| compound | space group | system | method | thermoelectric power (TEP) at 300 K with doping of 1e+18 per cubic centimetre [uV/K] | thermoelectric power (TEP) at 300 K with doping of 1e+19 per cubic centimetre [uV/K] | thermoelectric power (TEP) at 300 K with doping of 1e+20 per cubic centimetre [uV/K] | thermoelectric power (TEP) at 300 K with doping of 1e+21 per cubic centimetre [uV/K] |
|---|---|---|---|---|---|---|---|
| thortveitite-type scandium digermanate | No. 12 | negative charge carriers (e⁻) | HSE06+SOC | -430 | -238 | -97 | -57 |